Simulation summary

* rhombohedral Al<sub>2</sub>CuAg(11-20) surface (R3m, No. 160), t<sub>film</sub> = 4.3 Å: PBEsol average DOS within approximately ±0.2 eV of the Fermi level 0.391 states/eV per atom
* hexagonal SnCoTh (P-62m, No. 189): r2SCAN average DOS within approximately ±0.4 eV of the Fermi level 0.464 states/eV per atom